Calculated properties

- α-quartz SiO2(10-10) with 7.6 vicinal silanols per nm², surface O atom (bonded to Si, and to Hf of the adsorbate; 0.5 Å below the adsorbate-free surface's top heavy atom) beside the adsorbed product of the step O-H* + HfCl4 → O-HfCl3* + HCl, coverage 0.76 per nm²: r2SCAN on r2SCAN+rVV10 geometries (remark: the product may have lower forms) Bader charge of O (ground state) -1.45 e, Bader charge of O (with the core hole, counting its charge) -0.83 e